Simulation summary

Heusler MnCo2Ge, +1.6% strain applied along the [111] axis by PBEsol+DMFT => largest local d moment surviving at long times in the paramagnet 3.423 μB, max. instantaneous d moment 3.599 μB
TiZn3 intermetallic (P4/mmm) by PBEsol+DMFT => largest local d moment surviving at long times in the paramagnet 0.455 μB, max. instantaneous d moment 1.761 μB, mass enhancement m*/m 1.442
aluminum vanadium oxide (AlVO4) (Cmcm) by PBEsol+DMFT => largest local d moment surviving at long times in the paramagnet 0.000 μB, max. instantaneous d moment 1.474 μB
MoTa2W3 (Amm2) by PBEsol+DMFT => largest local d moment surviving at long times in the paramagnet 0.054 μB, max. instantaneous d moment 1.719 μB, mass enhancement m*/m 1.018
WC-type MoP, (11-20) plane strained biaxially by +3%, remaining dimensions unchanged by PBEsol+DMFT => largest local d moment surviving at long times in the paramagnet 0.087 μB, max. instantaneous d moment 1.736 μB, mass enhancement m*/m 1.101
CrZrCN (R3m) by PBEsol+DMFT (remark: not the ground state) => largest local d moment surviving at long times in the paramagnet 2.601 μB, max. instantaneous d moment 2.957 μB
LaCoSi (P4/nmm), on the lattice of YCoSi by PBEsol+DMFT => largest local d moment surviving at long times in the paramagnet 0.254 μB, max. instantaneous d moment 1.391 μB, mass enhancement m*/m 1.380
TaPdIn intermetallic (Cmcm) by PBEsol+DMFT => largest local d moment surviving at long times in the paramagnet 0.018 μB, max. instantaneous d moment 0.738 μB, mass enhancement m*/m 1.008
HfMoSi2C4 (P3m1) by PBEsol+DMFT => largest local d moment surviving at long times in the paramagnet 0.114 μB, max. instantaneous d moment 1.734 μB, mass enhancement m*/m 1.060
Ta2Ti2CN (P3m1) by PBEsol+DMFT => largest local d moment surviving at long times in the paramagnet 0.155 μB, max. instantaneous d moment 1.561 μB, mass enhancement m*/m 1.144
CoP2O6 (P-31m) by PBEsol+DMFT (remark: not the ground state) => largest local d moment surviving at long times in the paramagnet 2.892 μB, max. instantaneous d moment 2.912 μB
Mg4TaNbN6 (Cm), +0.8% biaxial strain in the (100) plane by PBEsol+DMFT => largest local d moment surviving at long times in the paramagnet 0.000 μB, max. instantaneous d moment 1.548 μB
Cd4Co intermetallic (I4/m), +0.75% equibiaxial strain in (001) by PBEsol+DMFT => largest local d moment surviving at long times in the paramagnet 0.426 μB, max. instantaneous d moment 1.388 μB, mass enhancement m*/m 1.652
ZnTiN2 (I-42d), on the lattice of ZnHfN2 by PBEsol+DMFT => largest local d moment surviving at long times in the paramagnet 0.000 μB, max. instantaneous d moment 1.351 μB
Ta5Fe intermetallic (P4/mmm), +1.2% equibiaxial strain in (100) by PBEsol+DMFT => largest local d moment surviving at long times in the paramagnet 0.468 μB, max. instantaneous d moment 1.831 μB, mass enhancement m*/m 1.203
PtTiTe3S (P3m1) by PBEsol+DMFT => largest local d moment surviving at long times in the paramagnet 0.341 μB, max. instantaneous d moment 1.506 μB, mass enhancement m*/m 1.271